DFT results

LAK on r2SCAN geometries gives Mo_Mg-doped MgZnO2 (Pmc21) at 6.25% site fraction, 1.3×10²¹ Mo/cm³ (ordered alloy, periodic array of neutral dopants, at the undoped r2SCAN lattice, site symmetry 1, no spin-orbit coupling) (remark: not checked against measurements; another form is close in energy, and other methods may prefer it) a mean energy of the lowest majority-spin Mo d level in the conduction band above the valence band edge of 4.13 eV, a bottom of the lowest majority-spin Mo d level in the conduction band, above the valence band edge of 4.12 eV, an upper band edge of the lowest majority-channel Mo d state in the conduction band relative to the VBM of 4.15 eV, a lowest majority-spin Mo d-level occupancy in the CB of 0.0 % and a localisation on the Mo atom of the lowest majority-spin Mo d band in the conduction band of 68 %.